Calculated properties

Formula	Space group	System	Method	Remark	Result
Si(001)-(2×1) with SB steps having rebonded edges and H passivation away from the reaction site	-	reaction Si2H6(g) → Si2H5* + H* (dissociative adsorption) at the two atoms of the upper terrace's last dimer (bare Si and bare Si), in-plane supercell area 4.73 nm²	HSE06-D3(BJ)//r²SCAN+rVV10 with a CCSD(T) cluster correction	r2SCAN+rVV10 missed its lab check on barriers; a bare dimer is flat rather than buckled in some state	ΔE_TS with reactants at infinite separation as reference -0.07 eV; energy barrier of the reverse step 2.30 eV
a-SiO2 (4.1 OH/nm²)	-	tetrakis(dimethylamido)hafnium adsorbed on a full inhibitor layer of butyltrihydroxysilane (bound by Si(nBu)(OH)3 + H* → SiC4H11O2* + H2O; 2.8 per nm²), in-plane cell area 1.45 nm²	transition-state theory on ωB97M-V//r²SCAN+rVV10	not checked against measurements; one patch of a glass that a learned potential made; the slab has a lower form; with estimated vibrations	k_B T² d ln k_des/dT for molecular desorption at 250 °C 1.47 eV; log10[k_des,mol (s⁻¹)] at 150 °C 4.8; log10[k_des,mol (s⁻¹)] at 250 °C 8.2; log10[k_des,mol (s⁻¹)] at 350 °C 10.4
gaseous SiF(OMe)2	-	name: fluorodimethoxosilicon	binary-encounter-Bethe (BEB) theory on Hartree-Fock orbitals with an ωB97M-V threshold	not checked against measurements	⟨σ_ion v⟩ for Maxwellian electrons at kT_e = 2 eV 2.3e-16 m³/s; ⟨σ_ion v⟩ for Maxwellian electrons at kT_e = 3 eV 1.6e-15 m³/s; ⟨σ_ion v⟩ for Maxwellian electrons at kT_e = 5 eV 1.1e-14 m³/s; ⟨σ_ion v⟩ for Maxwellian electrons at kT_e = 10 eV 6.4e-14 m³/s
tetragonal HfO4Si	I41/amd	H interstitial defect complexed with N at the O position, charge 0, C1 symmetry, local vibrational mode: the highest of 3, mainly a stretch of N-H	PBEsol at r²SCAN's lattice	-	harm. freq. 3210 cm⁻¹
elementary step BHOC(CH3)(CHC(CH3)(O))(ads) → acac(ads) + BH(ads) on the Mo(111) surface	-	acac: acetylacetonate	rev-vdW-DF2	this method missed its lab check; the barrier may be too low, as DFT didn't follow the whole path	transition-state energy relative to the adsorbed reactant 0.69 eV
clean Ru(0001)	-	Cl atom (in Cl2MoO; bonded to Mo) of the adsorbed product of the step MoO2Cl2 → MoOCl2* + O*, adsorbate coverage of 0.99 per nm²	r²SCAN+rVV10	the product may have lower forms	length of the Cl–Mo bond 2.28 Å; perpendicular height above the outermost heavy atom of the adsorbate-free substrate 3.8 Å
gaseous WCp2	-	name: bis(cyclopentadienyl)tungsten	ωB97M-V//ωB97X-D3(BJ)	not checked against measurements	vertical ionization energy 5.81 eV; AIE 5.73 eV; EA_vert 0.26 eV; electron affinity (adiabatic) 0.35 eV; negative-ion vertical detachment energy 0.28 eV
Ir(111)-(2×2)-O (θ = 1/4, fcc sites)	-	C atom (in C2H5Zn; bonded to 2 H, C and Zn) of reacted ZnEt2 (split into C2H5Zn (on Ir) and C2H5 (on Ir)), adsorbate coverage of 0.98 per nm²	r²SCAN on r²SCAN+rVV10 geometries	other products may be lower	C Bader charge (ground state) -0.22 e; final-state Bader charge of C, including the core-hole charge -1.12 e; Bader electrons gained by the adsorbate upon core-hole creation (overestimates the charge transfer) 0.57